The reaction F* + MoO2Cl2 → MoO2FCl2* (bound by one of its O in the place of that F) on F-terminated TiN(111) (a full F monolayer on the sites of the next N layer) (supercell area of 0.93 nm²) was studied in r2SCAN+rVV10 (remark: this method missed its lab check on barriers; a higher saddle may lie on the way; includes a rearrangement of the surface; the saddle may be that of another motion), where its activation barrier (from the adsorbed state) equals 0.02 eV.

The reaction Ru(PhEt)(Et-chd·H)* + H2 → Ru(Et-chd·H)(H2)* + PhEt (with further changes of bonds) on O-Ru(PhEt)(Et-chd·H)* on a-HfO2 (6.7 OH per nm²), formed by reaction of Ru(PhEt)(Et-chd) with O-H* (supercell area of 1.19 nm²) was studied in HSE06-D3(BJ)//r2SCAN+rVV10 (remark: not checked against measurements; a lower path may exist; one patch of a glass that a learned potential made; the precursor's own reaction is doubtful; the saddle covers only part of the step), where its activation barrier (from the adsorbed state) equals 1.27 eV and its transition-state energy (relative to the separated reactants) equals 1.10 eV.